Simulation summary

Calculations on monoclinic LiGe₂P₃ in Cm with r²SCAN yield a D(E) averaged from about 0.4 eV below to about 0.4 eV above EF of 0.138 states/eV per atom and an energy relative to the Imm2 ordering of 76.42 meV atom⁻¹.
Calculations on ScIn2SiS2 in C2/c (at 4 GPa) with BEEF-vdW yield a D(E) averaged from about 0.4 eV below to about 0.4 eV above EF of 0.255 states/eV per atom.
Calculations on trigonal Re₂Sn₃Te₁₀ in P-3m1 with LDA yield a D(E) averaged from about 0.4 eV below to about 0.4 eV above EF of 0.782 states/eV per atom.
With MVS, we obtain for NbSe2 in P63/mmc (+3% uniaxial strain along [1-100]) a D(E) averaged from about 0.4 eV below to about 0.4 eV above EF of 0.611 states/eV per atom.
Calculations on TaW2Mo8 in C2/m with HSE06 yield a D(E) averaged from about 0.4 eV below to about 0.4 eV above EF of 0.388 states/eV per atom.
With vdW-DF2, we obtain for Ba2AgB2O6 in C2/m a D(E) averaged from about 0.4 eV below to about 0.4 eV above EF of 0.122 states/eV per atom.
Calculations on rhombohedral Ta₃Nb₄C₂N₅ in R3m (at 4 GPa) with PBEsol yield a D(E) averaged from about 0.4 eV below to about 0.4 eV above EF of 0.386 states/eV per atom.
With PBEsol, we obtain for trigonal Ca₃FeNb₂O₉ in P-3m1 (remark: doubtful: the run may have ended in a false, metastable or unconverged electronic or spin state) a D(E) averaged from about 0.4 eV below to about 0.4 eV above EF of 0.160 states/eV per atom, a near-EF spin polarization of -86.23 % and a largest on-site spin moment of 3.567 μ_B.
Calculations on orthorhombic Ba₃Ag₃Cd₂GaGe₆ in F222 with optB88-vdW yield a D(E) averaged from about 0.4 eV below to about 0.4 eV above EF of 0.289 states/eV per atom.
With WC, we obtain for orthorhombic Sc₂TiN₃ in Cmmm a D(E) averaged from about 0.4 eV below to about 0.4 eV above EF of 0.219 states/eV per atom.
With r²SCAN, we obtain for Ge3Pb4C5 in P3m1 a D(E) averaged from about 0.4 eV below to about 0.4 eV above EF of 0.292 states/eV per atom.
With r²SCAN, we obtain for Ba2SrAl2SnSe9 in P-3m1 a D(E) averaged from about 0.4 eV below to about 0.4 eV above EF of 0.542 states/eV per atom.
With PBEsol, we obtain for orthorhombic Ba₄NiAsO₈ in Cmmm a D(E) averaged from about 0.4 eV below to about 0.4 eV above EF of 0.274 states/eV per atom, a near-EF spin polarization of -24.17 % and a largest on-site spin moment of 0.773 μ_B.
With M06-SX, we obtain for Pd10Au2SeS in I4/mmm (+2% uniaxial strain along [001]) a D(E) averaged from about 0.4 eV below to about 0.4 eV above EF of 0.331 states/eV per atom.
With r²SCAN, we obtain for CoRuNi16 in C2/m a D(E) averaged from about 0.4 eV below to about 0.4 eV above EF of 1.050 states/eV per atom, a near-EF spin polarization of -67.09 % and a largest on-site spin moment of 2.062 μ_B.
Calculations on La4SbS7 in P-4m2 (on the lattice of La4AsS7) with r²SCAN yield a D(E) averaged from about 0.4 eV below to about 0.4 eV above EF of 0.196 states/eV per atom.
With LDA, we obtain for cubic SrMnSn₃ in Pm-3m (on the lattice of SrMnGa3) a D(E) averaged from about 0.4 eV below to about 0.4 eV above EF of 0.673 states/eV per atom, a near-EF spin polarization of 0.89 % and a largest on-site spin moment of 1.227 μ_B.
With r²SCAN, we obtain for orthorhombic ScTiNi in Pnma a D(E) averaged from about 0.4 eV below to about 0.4 eV above EF of 0.729 states/eV per atom, a Voigt–Reuss–Hill shear modulus of 43.18 GPa, a polycrystalline Young's modulus (Hill) of 114.9 GPa, a Poisson's ratio (Voigt–Reuss–Hill average) of 0.330, a longitudinal sound velocity vl (polycrystalline) of 5.827 km s⁻¹ and a transverse elastic wave velocity in the polycrystal of 2.935 km s⁻¹.
With rVV10, we obtain for monoclinic C₄H₂N₂S₄ in P2₁/c (at 4.5 GPa) a D(E) averaged from about 0.4 eV below to about 0.4 eV above EF of 0.208 states/eV per atom.
With r2SCAN-L, we obtain for monoclinic MgCdB₄ in Cm a D(E) averaged from about 0.4 eV below to about 0.4 eV above EF of 0.215 states/eV per atom.
Calculations on MnSnSe4 in P2/m (spins parallel) with HSE06 yield a D(E) averaged from about 0.4 eV below to about 0.4 eV above EF of 0.187 states/eV per atom, a near-EF spin polarization of 56.15 % and a largest on-site spin moment of 3.742 μ_B.
Calculations on Fe5Ni6Sn in C2/m with r2SCAN+rVV10 yield a D(E) averaged from about 0.4 eV below to about 0.4 eV above EF of 0.623 states/eV per atom, a near-EF spin polarization of -51.85 % and a largest on-site spin moment of 3.004 μ_B.
Calculations on trigonal Nb₂Re₂Se₅Te₃ in P3m1 (on the lattice of Pt2Re2Se5Te3) with HSE06 yield a D(E) averaged from about 0.4 eV below to about 0.4 eV above EF of 0.322 states/eV per atom and a near-EF spin polarization of 4.95 %.
With HSE06, we obtain for orthorhombic La₄Bi₃Te in Fmmm a D(E) averaged from about 0.4 eV below to about 0.4 eV above EF of 0.273 states/eV per atom.